DFT results

Calculations on the perfect screw dislocation in GaSb (space group F-43m) (Burgers vector 1/2⟨110⟩, line along ⟨110⟩, lowest core structure found, dipole array with cores 21 Å apart) with r2SCAN (remark: not checked against measurements) yield a shortest Ga-Sb bond length at the dislocation core of 2.60 Å, a maximum Ga–Sb bond length at the dislocation core of 2.80 Å, a length of the Sb-Sb bond in the dislocation core of 2.91 Å and a length of the Ga-Ga bond in the dislocation core of 2.52 Å.